DFT results

We ran r2SCAN meta-GGA on the O_N–Sc_Al pair in wurtzite AlN (charge -1, atom: Al with 1 O at 1.77 Å and 3 N at 1.87 to 1.91 Å, 1.8 Å from the defect) and found that its Al Bader charge q (ground state) is 2.40 e and its Bader charge difference Δq of Al (defective minus pristine crystal) is 0.00 e.